PBEsol gives PdGa2Al2Ge (11-20) (space group No. 160) (thickness t = 8.6 Å) a surface energy σ of 0.9 J/m^2.

r2SCAN+rVV10 predicts that LaMnSi2 (0 0 1) (space group No. 63) (thickness t = 6.0 Å) (remark: doubtful: it includes the strain energy of another functional's geometry) has a surface energy σ of 1.5 J/m^2.

MACE-MPA-0 (machine-learned potential) predicts that the (110) surface of MnFeAl2 (space group P4/mmm) (6.1 Å film) has a surface energy σ of 1.8 J/m^2.

PBEsol predicts that zinc-blende aluminium nitride (1 1 0) (thickness t = 7.7 Å) has a surface energy σ of 2.4 J/m^2.

revPBE predicts that FeB-type YNi (0 1 0) (space group No. 62) (thickness t = 8.1 Å) (remark: doubtful: it includes the strain energy of another functional's geometry) has a surface energy σ of 1.2 J/m^2.

r2SCAN+rVV10 predicts that TiMo2 (0 1 0) (space group No. 69) (thickness t = 9.1 Å) (remark: doubtful: it includes the strain energy of another functional's geometry) has a surface energy σ of 2.8 J/m^2.

PBE gives SrAg2Hg (0 0 1) (space group No. 63) (thickness t = 7.5 Å) a surface energy σ of 0.6 J/m^2.

SevenNet-0+D3(BJ) (machine-learned potential) gives GaAlSb2 (11-20) (space group No. 156) (thickness t = 8.7 Å) a surface energy σ of 0.6 J/m^2.

PET-OMat-S (machine-learned potential) gives WC-type tantalum(III) nitride (11-20) (thickness t = 8.9 Å) a surface energy σ of 2.6 J/m^2.

PBEsol gives Li2RuSb2 (0 1 0) (space group No. 63) (thickness t = 14.0 Å) a surface energy σ of 0.2 J/m^2.

PBE predicts that zinc-blende gallium monoarsenide (1 1 0) (thickness t = 8.2 Å) has a surface energy σ of 0.6 J/m^2. Experiment gives the (110) surface of GaAs (F-43m) a surface energy of 0.86 J/m² (zinc-blende, (110) face).

PET-OMat-S (machine-learned potential) predicts that anticotunnite sodium monosulfide (0 0 1) (thickness t = 16.6 Å) has a surface energy σ of 0.4 J/m^2.

PBEsol+D3 gives SnSiO4 (0 1 0) (space group No. 65) (thickness t = 13.0 Å) (remark: doubtful: it includes the strain energy of another functional's geometry) a surface energy σ of 1.5 J/m^2.

optB86b-vdW gives the (100) surface of ThAgPO (space group P4/nmm) (9.9 Å film) (remark: doubtful: it includes the strain energy of another functional's geometry) a surface energy σ of 1.7 J/m^2.

PBEsol predicts that the (010) surface of MnFeP2 (space group Pmn21) (10.4 Å film) has a surface energy σ of 3.0 J/m^2.

PBE gives InGaNAs (11-20) (space group No. 156) (thickness t = 5.6 Å) a surface energy σ of 0.1 J/m^2.

LDA gives Hf3CN2 (10-10) (space group No. 164) (thickness t = 11.0 Å) a surface energy σ of 3.3 J/m^2.

PBE gives the (11-20) surface of La2IrAgSb2 (space group R3m) (7.1 Å film) a surface energy σ of 0.7 J/m^2.

LDA gives calcium dicarbide-II (0 1 0) (space group No. 15) (thickness t = 6.1 Å) (remark: doubtful: it includes the strain energy of another functional's geometry) a surface energy σ of 1.1 J/m^2.

SevenNet-l3i5 (machine-learned potential) predicts that the (1 0 0) face of lanthanum copper oxysulfide (LaCuOS) (space group No. 129) (thickness t = 5.9 Å) has a surface energy σ of 0.7 J/m^2.

PBE predicts that the (100) surface of rutile VO2 (space group P42/mnm) (11.3 Å film) (remark: doubtful: it includes the strain energy of another functional's geometry) has a surface energy σ of 0.4 J/m^2.

PET-OMat-S (machine-learned potential) gives CoPtCu5 (0 1 0) (space group No. 8) (thickness t = 5.2 Å) a surface energy σ of 1.7 J/m^2.

r2SCAN predicts that MoRu3 (0001) (space group No. 194) (thickness t = 8.6 Å) has a surface energy σ of 2.6 J/m^2.

LDA+SOC predicts that LaBC (1 0 0) (space group No. 107) (thickness t = 9.9 Å) has a surface energy σ of 0.8 J/m^2.

PET-OMAD-S (machine-learned potential) gives Ga2NP (11-20) (space group No. 156) (thickness t = 3.5 Å) a surface energy σ of 0.4 J/m^2.

PET-MAD-S 1.6 (machine-learned potential) gives the (1 0 1) face of tungsten hemiboride (W2B) (space group No. 140) (thickness t = 3.6 Å) a surface energy σ of 3.4 J/m^2.

LDA predicts that the (11-20) surface of InGaZnO4 (space group R3m) (5.0 Å film) (remark: doubtful: it includes the strain energy of another functional's geometry) has a surface energy σ of 1.5 J/m^2.

PET-OMat-S (machine-learned potential) gives MoFe (0 1 0) (space group No. 67) (thickness t = 4.2 Å) a surface energy σ of 2.4 J/m^2.

MACE-MPA-0 (machine-learned potential) gives the (110) surface of EuO (space group Fm-3m) (7.0 Å film) a surface energy σ of 0.9 J/m^2.

MACE-MPA-0 (machine-learned potential) gives rock-salt strontium monotelluride (1 1 0) (space group No. 225) (thickness t = 9.5 Å) a surface energy σ of 0.6 J/m^2.

r2SCAN predicts that BaMn2P2 (1 0 1) (space group No. 139) (thickness t = 7.2 Å) (remark: doubtful: it includes the strain energy of another functional's geometry) has a surface energy σ of 1.0 J/m^2.

MACE-MPA-0 (machine-learned potential) gives alpha-elemental chromium (1 1 0) (thickness t = 4.0 Å) a surface energy σ of 2.8 J/m^2. Measurements on Cr (Im-3m) find a mean surface energy of 2.3 J/m² (at the melting point).